Simulation summary

compound, system, method, remark, result
the gas-phase ion-pair formation e⁻ + AlMe3(C2H4) → AlMe2(C2H4)⁺ + CH3⁻ + e⁻, -, B2GP-PLYP-D3(BJ)//ωB97X-D3(BJ), not checked against measurements, "E_th (thermochemical, 0 K) 8.89 eV"
"MeOH adsorbed on bare NiSi(010), in the setting Pnma, whose b is the shortest axis", "coverage 0.89 × 10¹⁴ cm⁻², molecular state", vdW-DF2, "not checked against measurements; the thin slab distorts; the surface is metastable, as it has a lower form", E_ads (negative for stable adsorption) -0.55 eV
wurtzite AlN alloyed with Cr at 8.33% of the cation sites, "stress-free, single Al₄₄Cr₄N₄₈ special quasirandom structure, collective polarization reversal through the hexagonal-BN-like intermediate", HSE06 on r²SCAN+rVV10 geometries, an electronic state is unsure, theoretical E_gap (at the transition state) 2.50 eV
gas-phase reaction Al(CH3CH(CH2)CH3)2(MeCp) → Al(MeCp) + CH3CH(CH3)CH2CH2CH(CH3)CH3, -, ωB97M(2)//PBE0-D3(BJ), not checked against measurements, ΔH_298K of reaction 24.3 kJ mol⁻¹
gas-phase dissociation HfCl3(OiPr)⁺ → HfCl3⁺ + OiPr, -, ωB97M-V//ωB97X-D3(BJ), not checked against measurements, dissociation energy D_0 3.12 eV
monoclinic HfO₂ (-111) surface after fluorination (18.3 × 10¹⁴ F atoms/cm²), "surface Hf atom (bonded to 4 O and 4 F; 2.7 Å below the adsorbate-free surface's top heavy atom; one of 3 alike) beside intact adsorbed aniline, at a coverage of 0.76/nm²", HSE06 ΔSCF on r²SCAN+rVV10 geometries, "its lab check passed, but had no case like this; the surface is metastable, as it has a lower form; its calibration, in a metal, may not carry over; a bond of the surface opens; less sure for a transition metal in a compound", "Hf 4f7/2 core ionization energy (relative to the vacuum level of the surface with no adsorbate, calibrated using one experimental peak) 24.79 eV"
Si at the fcc Ir Σ5 (210)[001] symmetric tilt GB, A = 0.83 nm² per solute, r2SCAN meta-GGA, only its sign was checked against measurements; the fracture surfaces are metastable, "Rice-Wang strengthening energy per solute atom (positive = strengthening, negative = embrittling), solute in its most stable site on either fracture surface -1.05 eV; Δ(2γ_int), solute at its most stable site on either fracture surface -0.20 J/m2"
gas-phase reaction e + ReO₂F → ReOF + O⁺ + 2e, -, ωB97M-V//ωB97X-D3(BJ), not checked against measurements, "E_th (thermochemical, 0 K) 20.50 eV"
gaseous Rh(NH3), name: amminerhodium, binary-encounter-Bethe (BEB) theory on Hartree-Fock orbitals with an ωB97M-V threshold, not checked against measurements; Hartree-Fock's electronic state may differ from DFT's, total electron-impact ionization cross section at 50 eV 9.38 Å²; total electron-impact ionization cross section at 70 eV 9.57 Å²; total electron-impact ionization cross section at 100 eV 9.21 Å²; total electron-impact ionization cross section at 200 eV 7.37 Å²; total electron-impact ionization cross section at 500 eV 4.42 Å²; total electron-impact ionization cross section at 1000 eV 2.71 Å²
amorphous Zr2Al2O7, "reaction Zr-O + H2O → Zr-OH + H-O of one molecule with one Zr-O bond, at one 2.06 Å bond picked as typical, with the attacked Zr bonded to 8 O, and the leaving O to 3 Zr at angles of 111° and 121° to the bond", transition-state theory on r²SCAN+rVV10, "not checked against measurements; a learned potential made the glass; other bonds change too; the search is unsure in glasses with a metal; the highest of 2 saddles; rough, as the saddle's unstable mode wasn't resolved; the attacked bond doesn't fully break; a higher saddle may lie on the way; no tunnelling or back reaction", "base-10 logarithm of the per-bond reaction rate in s⁻¹ under equilibrium with the gas phase (p = 1 bar, T = 400 °C) -10.3; base-10 logarithm of the per-bond reaction rate in s⁻¹ under equilibrium with the gas phase (p = 1 bar, T = 900 °C) -3.8"
[Sr(C₄H₄O₆)(H₂O)₆] in aqueous solution, "dodecahedral, singlet, ligand bound by 2 carboxyl O, protonated at alcohol O ×2; ligand, in any protonation state: L-tartrate", B3LYP-D4/C-PCM with 12 explicit outer waters, -, average Sr–O(carboxyl) bond length 2.642 Å; ⟨r(Sr–OH2)⟩ 2.673 Å; no. of H-bonds donated to outer H₂O 11; number of H-bonds accepted by the solute from the outer waters 8
pristine RuAl (110) facet, "C atom (in C2H6Al; bonded to 3 H and Al) of reacted AlHMe2 (split into C2H6Al (on Ru) and H (on Ru)), at a coverage of 1.00/nm²", PBEsol ΔSCF on r²SCAN+rVV10 geometries, not checked against measurements; other products may be lower, "core-level C 1s binding-energy shift (relative to C bonded to 3 H and Al in gaseous AlHMe2, after adding the adsorbate-free surface's work function) -1.40 eV"
H_Se substitutional impurity in unsupported 2D penta-PdSe₂, -, HSE06 hybrid DFT, -, "ground-state charge for electron chemical potential at midgap 0.00 e; stable charge state, max. 1 e; lower limit of the stable charge-state range -1 e"
abstraction reaction SiH₃N(CH₃)₂ + CH₃ → SiH₃N(CH₂)(CH₃) + CH₄ in the gas phase, -, CCSD(T)//ωB97X-D3(BJ), the same calculation in ωB97M-V missed its lab check on activation energies, activation enthalpy at 298 K relative to the separated reactants on the doublet surface 40.1 kJ mol⁻¹
clean Ru(0001), "reaction HfCp(NMe2)3 → Hf(C5H5)(NMe2)2* + NMe2* (HfCp(NMe2)3 = (cyclopentadienyl)tris(dimethylamido)hafnium) at a full inhibitor layer of bis(dimethylamino)dimethylsilane (bound by SiMe2(NMe2)2 → SiC6H17N2* + ½ H2; 1.9 per nm²), in-plane cell area 1.57 nm², pressure of the gas 10 Pa", transition-state theory on rev-vdW-DF2//r²SCAN+rVV10, "not checked against measurements; an unconfirmed saddle; the inhibitors move aside, over an unknown barrier; with estimated vibrations", "log10 of the surface reaction rate constant relative to the adsorbed state, k in s⁻¹, T = 250 °C -18.7"
amorphous SiO₂ with a surface F coverage of 4.1 nm⁻², "etch step (*O)SiF3 + CH3F(g) → *OCH3 + SiF4(g) (CH3F breaking the last Si-O back bond; once the site has reacted with 1 HF), Si site with initial Si-F bond lengths of 1.56, 1.57 and 1.57 Å and Si-O of 1.61 Å, cleavage of the 1.61 Å bond, 1.45 nm² surface cell", r²SCAN+rVV10, "not checked against measurements; a better way to the gas may need less; one patch of a glass that a learned potential made; one site of one small amorphous model; the surface is metastable, as it has a lower form", desorption energy E_des of the volatile product 0.41 eV